Rh on Ti's site in amorphous Ti47N33O20, mean over sites | RPBE on r2SCAN geometries (remark: not checked against measurements; a learned potential made the glass; some hops don't start from their lowest state; sites were chosen for an easy hop of the host's atom) | energy gained on bringing a Ti vacancy from far away to a neighbouring site: -0.29 eV | activation energy of the vacancy hop relative to that of Ti itself (difference in barriers minus vacancy binding): -0.18 eV
Ga-Zn-O in the amorphous phase (Ga:Zn at. ratio 5:1), Zn atom (neighbours O at 1.92, 1.92 and 1.96 Å; H at 1.62 Å; nearest metal Ga at 2.85 Å; 1.62 Å from the defect) at interstitial H (charge -1; as H on metal; nearest metals Zn at 1.6 Å, Ga at 1.8 Å, Ga at 2.7 Å, Ga at 2.8 Å and Ga at 2.8 Å) | r2SCAN (remark: such values missed their lab check; a learned potential made the glass; usually not the lowest form at this charge; the sign means little, as η is near 1) | C_Q(⁶⁷Zn): -9.2 MHz | η_Q: 0.93
Y+V co-substituted Hf0.5Zr0.5O2 with the tetragonal P42/nmc structure (cation-site fractions: 9.38% Y, 9.38% V), stress-free, Hf13Zr13Y3V3O64 SQS supercell, one configuration | PBEsol (remark: the same calculation in r2SCAN+rVV10 missed its lab check) | mean strain-clamped static permittivity, electronic plus ionic: 42.2 | smallest eigenvalue of the static ε_r tensor at zero strain change: 26.4 | second-largest principal static permittivity at constant strain: 40.8 | highest principal static k value at fixed strain: 59.3
Si, substitutional Au impurity next to vanadium in an interstitial position, charge 0, spin 1, about C3v symmetry, nucleus: V with 9 Si at 2.46 to 2.75 Å and 1 Au at 2.58 Å, part of the defect and with the most spin | r2SCAN on HSE06 geometries (remark: transition-metal guests' couplings missed their lab check; the orbital term is left out, and may be large) | isotropic part of the ⁵¹V A tensor: -31.5 MHz | dipolar ⁵¹V hyperfine coupling T (A∥ = a_iso + 2T): -19.0 MHz
pristine copper (111) substrate, Pt atom (in C8H13Pt; bonded to 7 C, and to 3 Cu of the surface) of the adsorbed product of the step Pt(MeCp)Me3 → Pt(MeCp)Me2* + Me*, coverage = 1.14/nm2 | PBEsol ΔSCF on r2SCAN+rVV10 geometries (remark: its lab check passed, but had no case like this; its calibration, in a metal, may not carry over; the product may have lower forms; less sure for a transition metal in a compound) | Pt 4f7/2 binding energy (referenced to the Fermi level, calibrated to one measured line): 72.40 eV
rhombohedral YOF, Cd-on-Y substitution | DD-RSH-CAM (remark: a further charge may be stable; this method missed its lab check) | most positive stable charge: 1 e
NiSi (Pnma), Sb impurity, Δμ_i ≤ 0 and vacancy E_f ≥ 0 as the only bounds on the rich limits, no limits from other compounds | r2SCAN (remark: this method missed its lab check; this route is in doubt) | Ni-rich equilibrium activation enthalpy of diffusion via V_Si, with its most stable site as the zero of energy: 1.67 eV | Q (V_Si mechanism, equilibrium, Si-rich, from the most stable site): 2.62 eV
AlN (P6_3mc), interstitial Ni at the core of the pure screw threading dislocation with b = [0001], b = [0001], u = [0001], lowest-energy core of those found, linear defect density 1/(10.0 Å) | HSE06 on r2SCAN geometries (remark: the same calculation in r2SCAN missed its lab check in Si) | defect–dislocation interaction energy, attraction counted as positive, Fermi energy 1.8 eV above the valence band edge: 4.98 eV | defect–dislocation interaction energy, attraction counted as positive, Fermi energy 3.94 eV above the valence band edge: 6.14 eV
theta-Al2O3, Ga-on-Al substitution next to an O-site vacancy, charge +1, spin 1/2, on the Al site with 4 O at a mean 1.77 Å and the O site with 3 Al at a mean 1.83 Å, about Cs symmetry, nucleus: O with 3 Al at 1.76 to 1.83 Å, 3.34 Å from the atom with the most spin, mean of 2 alike | DD-PBE0 on HSE06 geometries (remark: this charge is never the stable one) | a_iso(¹⁷O): -10.9 MHz | axial component of the ¹⁷O hyperfine tensor, (A∥ − A_iso)/2: -2.48 MHz | C_Q(¹⁷O): 4.31 MHz | spin-up minus spin-down electron count in the atom's Voronoi cell: 0.021 electrons
SiH3Cl* → SiH3* + Cl* on I-precovered, Si-terminated Mo3Si(110) (5.9 I/nm²), 1.35 nm² surface supercell | rev-vdW-DF2 | d(Si–Cl) at the transition state for the bond being cleaved: 2.95 Å | absolute value of the transition-state imaginary frequency, frozen slab: 116 cm⁻¹ | Q_ads^TS (Bader, net): -0.60 e | zero-point energy correction to the forward activation energy: -0.03 eV
bare cubic TaN(100), distorted, Zr atom (bonded to 4 N, and to N of the surface) of intact adsorbed Zr(NEtMe)4, coverage 0.65 per nm² | RPBE ΔSCF on r2SCAN+rVV10 geometries (remark: its lab check passed, but had no case like this; the thin slab distorts; the surface is metastable, as it has a lower form; the slab is probably too thin, so it may be 0.4 eV off; its calibration, in a metal, may not carry over; less sure for a transition metal in a compound) | Zr 3d5/2 binding energy (referenced to the Fermi level, calibrated to one measured line): 180.39 eV
4H-SiC (P6_3mc), vanadium-on-Si substitution next to interstitial C, 4H polytype, charge 0, Cs symmetry, local vibrational mode: the 3rd highest of 3, mostly of atoms other than the defect's C, in a phonon gap | HSE06 at r2SCAN's lattice (remark: its lab check passed, but had no case like this) | ω_harm: 673 cm⁻¹
gas-phase oxidative addition of CH4 to RuCl2(CO)2 to form RuH(CH3)Cl2(CO)2 | ωB97X-D3(BJ) (remark: a species has a lower, rearranged form) | ΔS of reaction at 1 bar and 298 K: -134.8 J/(mol K) | zero-point vibrational energy contribution to the heat of reaction: 2.0 kJ mol⁻¹
an O vacancy with added N near the interface of monoclinic HfO2(001) on amorphous SiO2, 5.9 Å into the monoclinic HfO2 from interface 1 | HISS (remark: one site in one model; not checked against measurements) | passivation reaction energy (negative if exothermic) exchanging atoms with N2 molecules (Fermi level at mid-gap of monoclinic HfO2): 0.54 eV | passivation reaction energy (negative if exothermic) from NH3, releasing 3/2 H2 (Fermi level at mid-gap of monoclinic HfO2): 1.77 eV
adsorbed Al(CH2CHCH2)(CH3)2 on Al-terminated NiAl(100) | optB88-vdW//rev-vdW-DF2 (remark: the same calculation in rev-vdW-DF2 missed its lab check) | adsorption energy (negative values indicate binding): -2.75 eV | energy of formation from Al(s), CH4(g) and H2(g): 1.65 eV
In-Zn-O in the amorphous phase (In:Zn at. ratio 2:1), Zn atom (bonded to 4 O; 2.76 Å from the defect) at interstitial H (charge +1; as a hydroxyl; nearest metals Zn at 2.4 Å, In at 2.6 Å, Zn at 2.8 Å, In at 2.9 Å and In at 2.9 Å) | r2SCAN (remark: not checked against measurements; a learned potential made the glass; without the cell's charged background, about 0.2 eV higher per unit of positive charge; with the core hole its sign may differ) | initial-state Zn 1s core-level binding energy shift relative to the Zn average in the defect-free film: -0.27 eV | defect-induced initial-state shift in the Zn 1s binding energy of the same atom: 0.20 eV